Calculated properties

4H-SiC:P (P63mc, [P] = 1.3×10²¹ cm⁻³, 2.78% of C sites), uncharged dopants in a regular array, each on a hexagonal site next to 4 silicon atoms, r2SCAN lattice as before doping, 3m symmetry at the dopant, SOC ignored; LAK on r2SCAN geometries (remark: the same calculation in HSE06 missed its lab check; another form is close in energy, and other methods may prefer it); c-axis electron conductivity mass of the pristine host under equivalent rigid-band n-type doping 0.707 m0; Drude effective mass transverse to the c axis of the dopant-free host with the same number of electrons in rigid bands 0.387 m0
InGaZnO4 (R3m) with W on 11.1% of the Zn sites (1.4×10²¹ cm⁻³), crystal with Ga and Zn in separate layers, periodic array of neutral dopants, at the undoped r2SCAN lattice, site symmetry m, no spin-orbit coupling; LAK on r2SCAN geometries (remark: the same calculation in HSE06 missed its lab check); c-axis electron conductivity mass of the pristine host under equivalent rigid-band n-type doping 0.957 m0; Drude effective mass transverse to the c axis of the dopant-free host with the same number of electrons in rigid bands 0.535 m0
ZnO (P63mc) at a doping level of 2.6×10²¹ cm⁻³ (6.25% substitution of Zn by Nb), neutral dopants in a periodic supercell, undoped r2SCAN lattice parameters, without SOC; LAK on r2SCAN geometries (remark: the same calculation in HSE06 missed its lab check); c-axis electron conductivity mass of the pristine host under equivalent rigid-band n-type doping 0.567 m0; Drude effective mass transverse to the c axis of the dopant-free host with the same number of electrons in rigid bands 0.586 m0
Si₃Ge:P (host space group P-4m2, [P] = 2.5×10²⁰ cm⁻³, 2.08% of Ge sites), ordered alloy supercell, periodic charge-neutral doping, pristine r2SCAN lattice constants, SOC not included; TASK on r2SCAN geometries (remark: the same calculation in HSE06 missed its lab check); c-axis electron conductivity mass of the pristine host under equivalent rigid-band n-type doping 0.321 m0; Drude effective mass transverse to the c axis of the dopant-free host with the same number of electrons in rigid bands 0.557 m0
InGaZnO4 (R3m) with Ge on 6.25% of the Ga sites (7.7×10²⁰ cm⁻³), crystal with Ga and Zn in separate layers, periodic array of neutral dopants, at the undoped r2SCAN lattice, no spin-orbit coupling; r2SCAN (remark: the same calculation in HSE06 missed its lab check); c-axis electron conductivity mass of the pristine host under equivalent rigid-band n-type doping 0.395 m0; Drude effective mass transverse to the c axis of the dopant-free host with the same number of electrons in rigid bands 0.389 m0
InGaZnO₄ in the R3m structure with 25% Sn occupancy of the In positions (dopant density 3.1×10²¹ cm⁻³), layered Ga/Zn ordering, periodically repeated neutral impurities, r2SCAN lattice of the pure host crystal, spin-orbit coupling not included; HSE06 on r2SCAN geometries (remark: this method missed its lab check); c-axis electron conductivity mass of the pristine host under equivalent rigid-band n-type doping 1.05 m0; Drude effective mass transverse to the c axis of the dopant-free host with the same number of electrons in rigid bands 0.532 m0
crystalline Si₃Ge (P-4m2) with 3.8×10²⁰ cm⁻³ of In impurities at 1.04% Si-site occupancy, ordered alloy, periodic array of neutral dopants, site beside 2 Si and 2 Ge, at the undoped r2SCAN lattice, site symmetry mm2, no spin-orbit coupling; LAK on r2SCAN geometries (remark: the same calculation in HSE06 missed its lab check; another form is close in energy, and other methods may prefer it); m_opt,c of the pristine host under rigid-band hole doping to the same carrier concentration 0.338 m0; rigid-band in-plane (⊥ c) optical effective mass of the undoped host at the same hole density 0.341 m0
R3m phase of InGaZnO₄ with niobium impurities occupying 6.25% of the gallium lattice sites (7.7×10²⁰ per cm³), Ga/Zn layer-ordered crystal, periodic neutral dopants on Cs sites, pristine r2SCAN cell, no SOC; LAK on r2SCAN geometries (remark: the same calculation in HSE06 missed its lab check; another form is close in energy, and other methods may prefer it); c-axis electron conductivity mass of the pristine host under equivalent rigid-band n-type doping 0.400 m0; Drude effective mass transverse to the c axis of the dopant-free host with the same number of electrons in rigid bands 0.391 m0
tantalum-doped SnO₂ (P42/mnm) with [Ta_Sn] = 8.6×10²⁰ cm⁻³ (3.12% of that sublattice), neutral dopants in a periodic supercell, undoped r2SCAN lattice parameters, without SOC; r2SCAN (remark: the same calculation in HSE06 missed its lab check); c-axis electron conductivity mass of the pristine host under equivalent rigid-band n-type doping 0.332 m0; Drude effective mass transverse to the c axis of the dopant-free host with the same number of electrons in rigid bands 0.405 m0
SnO₂ (P42/mnm) heavily doped with Ta to 1.7×10²¹ cm⁻³ (6.25% substitution of Sn), neutral dopants in a periodic supercell, undoped r2SCAN lattice parameters, without SOC; LAK on r2SCAN geometries (remark: the same calculation in HSE06 missed its lab check; dopant states pin the Fermi level, so the carrier count is an estimate); c-axis electron conductivity mass of the pristine host under equivalent rigid-band n-type doping 0.371 m0; Drude effective mass transverse to the c axis of the dopant-free host with the same number of electrons in rigid bands 0.455 m0
GaN (P63mc) at a doping level of 1.2×10²¹ cm⁻³ (2.78% substitution of N by O), neutral dopants in a periodic supercell, undoped r2SCAN lattice parameters, without SOC; TASK on r2SCAN geometries (remark: the same calculation in HSE06 missed its lab check); c-axis electron conductivity mass of the pristine host under equivalent rigid-band n-type doping 0.409 m0; Drude effective mass transverse to the c axis of the dopant-free host with the same number of electrons in rigid bands 0.465 m0
crystalline Si₃Ge (P-4m2) with 7.5×10²⁰ cm⁻³ of As impurities at 2.08% Si-site occupancy, ordered alloy, periodic array of neutral dopants, site beside 2 Si and 2 Ge, at the undoped r2SCAN lattice, site symmetry mm2, no spin-orbit coupling; HSE06 on r2SCAN geometries (remark: this method missed its lab check; another form is close in energy, and other methods may prefer it); c-axis electron conductivity mass of the pristine host under equivalent rigid-band n-type doping 0.414 m0; Drude effective mass transverse to the c axis of the dopant-free host with the same number of electrons in rigid bands 0.443 m0